| Formula | Space group | System | Functional | Atomic volume [Å3/atom] |
|---|---|---|---|---|
| Al$_{3}$Ir$_{2}$Mn | P4/mmm | -2.4% (110) biaxial strain | MACE-MPA-0 (machine-learned potential) | 12.8 |
| RbAsH$_{6}$ | Pmmm | external pressure of 2.5 GPa | rVV10 | 12.4 |